Calculated properties

Si(100)-(2×1), with one H on each dimer atom versus amorphous SiO2 with 4.1 OH per nm², initial uptake of tricarbonyl(trimethylenemethane)ruthenium after the inhibitor (dimethylamino)trimethylsilane (100 Pa; a layer with a one-molecule gap in each cell wherever it stays), precursor at 10 Pa; transition-state theory on HSE06-D3(BJ)//r²SCAN+rVV10 (no better than guessing on published processes) (remark: r2SCAN+rVV10 missed its lab check on sticking probabilities; first steps on ideal surfaces, not a film's selectivity; one patch of a glass that a learned potential made; the reference surface relaxed to a lower form; the slab has a lower form; this approach missed its lab check on selectivity; uptake on H-terminated Si is rough; uptake on SiO2 is rough); decadic logarithm of the rate of uptake on H-terminated Si normalised to that on SiO2 (150 °C) 3.0